Simulation summary

- Rh substituting for one Si atom at a depth of 0.6 Å in Co/Si-terminated CoSi(100): rev-vdW-DF2 (remark: this method missed its lab check on pure metals; the clean slab may be magnetic) substitution energy (Rh taken from solid Rh, Si returned to solid Si) 1.66 eV
- Hf substituted for one Mo atom 0.1 Å beneath the Mo/Si-terminated tetragonal MoSi2(110) surface: BEEF-vdW on rescaled rev-vdW-DF2 geometries (remark: the same calculation in rev-vdW-DF2 missed its lab check on pure metals) substitution energy (Hf taken from solid Hf, Mo returned to solid Mo) -0.13 eV, segregation energy (from the like site 4.6 Å deep, negative if this site is favored) -1.21 eV